Simulation summary

crystal  symmetry  method  remark  result
BiPS4  P21/c  r2SCAN+rVV10  -  elastic constant (C46) -6.5 GPa
Ba2WN3  P-1  DFT (r2SCAN)  -  elastic constant (C11) 108 GPa; elastic constant (C12) 57.1 GPa; elastic constant (C13) 47.0 GPa; elastic constant (C22) 140 GPa; elastic constant (C23) 56.7 GPa; elastic constant (C33) 148 GPa
Y3Pd7  C2/m  DFT (r2SCAN)  -  elastic constant (C11) 167 GPa; elastic constant (C12) 102 GPa; elastic constant (C13) 80.5 GPa; elastic constant (C22) 169 GPa; elastic constant (C23) 101 GPa; elastic constant (C33) 200 GPa
CuAu2F12  C2/c  DFT (r2SCAN)  -  elastic constant (C44) 12.8 GPa; elastic constant (C55) 15.6 GPa; elastic constant (C66) 11.1 GPa; elastic constant (C15) 2.2 GPa; elastic constant (C25) -0.8 GPa; elastic constant (C35) -0.3 GPa
Sr(VO)2(PO4)2  Fdd2  r2SCAN+U  -  elastic constant (C44) 60.9 GPa; elastic constant (C55) 98.2 GPa; elastic constant (C66) 68.8 GPa
BiIrS  P213  DFT (r2SCAN)  -  elastic constant (C11) 273 GPa; elastic constant (C12) 69.4 GPa; elastic constant (C44) 70.8 GPa
Ti4V2Al3C3  C2/c  DFT (r2SCAN)  -  elastic constant (C44) 132 GPa; elastic constant (C55) 133 GPa; elastic constant (C66) 130 GPa; elastic constant (C15) -0.8 GPa; elastic constant (C25) -0.4 GPa; elastic constant (C35) 0.8 GPa
SrMgCuGa2  Imm2  DFT (r2SCAN)  -  elastic constant (C44) 40.4 GPa; elastic constant (C55) 34.6 GPa; elastic constant (C66) 30.5 GPa
MgIr2Ga2  P4/mbm  DFT (r2SCAN)  elastically unstable  elastic constant (C11) 162 GPa; elastic constant (C12) 253 GPa; elastic constant (C13) 104 GPa; elastic constant (C33) 399 GPa; elastic constant (C44) 83.2 GPa; elastic constant (C66) 31.6 GPa
V2WCr  Immm  DFT (r2SCAN)  -  elastic constant (C11) 387 GPa; elastic constant (C12) 176 GPa; elastic constant (C13) 181 GPa; elastic constant (C22) 314 GPa; elastic constant (C23) 233 GPa; elastic constant (C33) 326 GPa
Mg3Si2As4  C2/c  DFT (r2SCAN)  -  elastic constant (C46) -2.5 GPa
CrFe2Rh  I-4m2  DFT (r2SCAN)  -  elastic constant (C11) 208 GPa; elastic constant (C12) 154 GPa; elastic constant (C13) 125 GPa; elastic constant (C33) 235 GPa; elastic constant (C44) 95.1 GPa; elastic constant (C66) 111 GPa
Nb2VB4  Immm  DFT (r2SCAN)  -  elastic constant (C11) 591 GPa; elastic constant (C12) 145 GPa; elastic constant (C13) 127 GPa; elastic constant (C22) 478 GPa; elastic constant (C23) 166 GPa; elastic constant (C33) 561 GPa
BaCa2AgF8  P-1  DFT (r2SCAN)  -  elastic constant (C45) -0.9 GPa; elastic constant (C46) -1.7 GPa; elastic constant (C56) 2.8 GPa
ZnVP2O7  P-1  r2SCAN+U  -  elastic constant (C24) -9.7 GPa; elastic constant (C25) 13.7 GPa; elastic constant (C26) 8.0 GPa; elastic constant (C34) -8.3 GPa; elastic constant (C35) 2.8 GPa; elastic constant (C36) -18.6 GPa
Sr3LaMn2Ti2O12  P1  r2SCAN+U  -  elastic constant (C24) 11.0 GPa; elastic constant (C25) -8.5 GPa; elastic constant (C26) -4.7 GPa; elastic constant (C34) 14.7 GPa; elastic constant (C35) -1.7 GPa; elastic constant (C36) -1.3 GPa